Simulation summary

V_O with added H near the a-SiO2/a-InGaZnO4 interface, 2.2 Å into the a-InGaZnO4 from interface 1 by HISS (remark: one site in one model; a lower structure may be missing; the passivant doesn't stay bonded at the defect; includes a wider rearrangement of the stack; its depth differs with its charge; not checked against measurements) -> binding energy Eb referenced to an isolated H atom, positive for a bound state, with the defect charge unchanged at +2 1.74 eV, H binding energy with EF at the valence band edge of a-InGaZnO4 (free-atom reference, positive = bound) 6.24 eV, hydrogen binding energy (positive when bound, relative to the free atom) for a midgap Fermi level in amorphous InGaZnO4 4.47 eV
an In vacancy with added H near the interface of amorphous Al2O3 on amorphous In3GaZn2O8, 2.3 Å into the amorphous In3GaZn2O8 from interface 1 by HISS (remark: one site in one model; includes a wider rearrangement of the stack; the passivant doesn't stay bonded at the defect; its depth differs with its charge; not checked against measurements) -> H binding energy with EF at the valence band edge of a-In3GaZn2O8 (free-atom reference, positive = bound) 5.46 eV
near-interface N_O plus H in an a-HfO2/a-InGaZn4O7 stack, 6.7 Å into the a-InGaZn4O7 from interface 1 by HISS (remark: one site in one model; includes a wider rearrangement of the stack; the passivant doesn't stay bonded at the defect; not checked against measurements) -> binding energy Eb referenced to an isolated H atom, positive for a bound state, with the defect charge unchanged at +1 3.67 eV
Si vacancy with added H near the interface of SiO2 on Si(001) (model 3), depth in Si = 3.4 Å, relative to interface 1 by HISS (remark: one site in one model; a nearby site is lower; a lower state of another sort isn't counted; includes a wider rearrangement of the stack; not checked against measurements) -> binding energy Eb referenced to an isolated H atom, positive for a bound state, with the defect charge unchanged at 0 2.89 eV, binding energy Eb with respect to a free H atom (EF at the Si VBM, Eb > 0 if bound) 3.48 eV, E_bind (isolated H atom reference, EF = EV + Eg/2 of Si, > 0 if bound) 2.89 eV
near-interface Sn_Ga plus H in an a-HfO2/a-InGa3Zn2O8 stack, 6.3 Å into the a-InGa3Zn2O8 from interface 1 by hybrid DFT (HSE06) (remark: one site in one model; not checked against measurements) -> H binding energy with EF at the valence band edge of a-InGa3Zn2O8 (free-atom reference, positive = bound) 5.51 eV, hydrogen binding energy (positive when bound, relative to the free atom) for a midgap Fermi level in amorphous InGa3Zn2O8 4.08 eV, energy released on binding a free H atom, with the Fermi level at the conduction-band minimum of amorphous InGa3Zn2O8 2.65 eV
near-interface N_O plus H in an a-Al2O3/a-InGaZnO4 stack, 2.5 Å into the a-InGaZnO4 from interface 1 by DFT (r2SCAN) (remark: one site in one model; includes a wider rearrangement of the stack; its depth differs with its charge; the passivant doesn't stay bonded at the defect; not checked against measurements) -> binding energy Eb referenced to an isolated H atom, positive for a bound state, with the defect charge unchanged at +3 3.47 eV, H binding energy with EF at the valence band edge of a-InGaZnO4 (free-atom reference, positive = bound) 4.61 eV
Ge on In's site with added H near the interface of amorphous HfO2 on amorphous In3GaZn2O8, 3.3 Å into the amorphous In3GaZn2O8 from interface 1 by HISS (remark: one site in one model; not checked against measurements) -> binding energy Eb referenced to an isolated H atom, positive for a bound state, with the defect charge unchanged at +1 1.54 eV, energy released on binding a free H atom, with the Fermi level at the conduction-band minimum of amorphous In3GaZn2O8 2.55 eV
Ga on In's site with added H near the interface of amorphous Al2O3 on bixbyite In2O3(001), 3.7 Å into the bixbyite In2O3 from interface 1 by hybrid DFT (HSE06) (remark: one site in one model; not checked against measurements) -> energy released on capturing an isolated hydrogen atom from vacuum (EF − EV = 0 in bixbyite In2O3) 5.13 eV, hydrogen binding energy referenced to the isolated atom (Fermi energy at the center of the bixbyite In2O3 bandgap, positive if favorable) 3.83 eV, energy released on binding a free H atom with the Fermi level at the bottom of the conduction band of bixbyite In2O3 2.53 eV
V_O with added H near the a-Al2O3/a-InGaZn4O7 interface, 0.1 Å into the a-Al2O3 from interface 1 by DFT (r2SCAN) (remark: one site in one model; a nearby site is lower; a lower state of another sort isn't counted; a lower structure may be missing; the passivant doesn't stay bonded at the defect; includes a wider rearrangement of the stack; not checked against measurements) -> H binding energy with EF at the valence band edge of a-InGaZn4O7 (free-atom reference, positive = bound) 3.51 eV, hydrogen binding energy (positive when bound, relative to the free atom) for a midgap Fermi level in amorphous InGaZn4O7 2.85 eV
a C dangling bond (backed by three Si) with added H near the interface of SiO2 on the polar faces of 4H-SiC (model 3), 0.9 Å into the 4H-SiC from interface 2, the C face, (000-1), of 4H-SiC against SiO2 by HISS (remark: one site in one model; a lower structure may be missing; the same calculation in HSE06 missed its lab check) -> binding energy Eb referenced to an isolated H atom, positive for a bound state, with the defect charge unchanged at 0 4.40 eV, binding energy with respect to free atomic hydrogen (positive when bound) for EF at the valence band edge of 4H-SiC 4.40 eV, binding energy relative to an isolated H atom with the Fermi level at midgap of 4H-SiC (positive = bound) 4.40 eV, binding energy relative to an isolated H atom with the Fermi level at the conduction band minimum of 4H-SiC (positive = bound) 2.94 eV
near-interface N dangling-bond defect (N bonded to two Si) with additional H in Si3N4/Si(001), depth in Si = 0.1 Å, relative to interface 2 by HISS (remark: one site in one model; a lower structure may be missing; the same calculation in HSE06 missed its lab check) -> binding energy Eb referenced to an isolated H atom, positive for a bound state, with the defect charge unchanged at 0 4.46 eV, binding energy Eb with respect to a free H atom (EF at the Si VBM, Eb > 0 if bound) 4.46 eV, E_bind (isolated H atom reference, EF = EV + Eg/2 of Si, > 0 if bound) 3.94 eV, Eb vs. free H atom (EF = EC of Si, positive if bound) 3.24 eV
Si dangling bond (backed by three N) with added H near the interface of SiO2 on Si3N4, 6.8 Å into the a-Si3N4 from interface 1 by HISS (remark: one site in one model; a nearby site is lower; a lower state of another sort isn't counted; a lower structure may be missing; not checked against measurements) -> binding energy Eb referenced to an isolated H atom, positive for a bound state, with the defect charge unchanged at 0 3.89 eV
V_O with added H near the a-Al2O3/a-InGa3Zn2O8 interface, 2.0 Å into the a-Al2O3 from interface 1 by hybrid DFT (HSE06) (remark: one site in one model; includes a wider rearrangement of the stack; not checked against measurements) -> binding energy Eb referenced to an isolated H atom, positive for a bound state, with the defect charge unchanged at +1 3.70 eV
an O dangling bond (backed by one Si) with added H near the interface of SiO2 on Si0.75Ge0.25(110) strained to Si, 5.8 Å into the amorphous SiO2 from interface 1 by DFT (r2SCAN) (remark: one site in one model; a lower structure may be missing; the same calculation in HSE06 missed its lab check) -> Eb vs. free H atom (EF = EV of Si0.75Ge0.25, positive when bound) 4.49 eV, H removal energy referenced to the free atom at EF = (Ec + Ev)/2 of Si0.75Ge0.25 (positive if bound) 4.22 eV, binding energy relative to an isolated H atom with the Fermi level at the conduction band minimum of Si0.75Ge0.25 (positive = bound) 3.94 eV
V_O with added H near the a-HfO2/a-InGaZnO4 interface, 1.1 Å into the a-HfO2 from interface 1 by DFT (r2SCAN) (remark: one site in one model; a nearby site is lower; a lower state of another sort isn't counted; a lower structure may be missing; the passivant doesn't stay bonded at the defect; its depth differs with its charge; not checked against measurements) -> binding energy Eb referenced to an isolated H atom, positive for a bound state, with the defect charge unchanged at +2 2.46 eV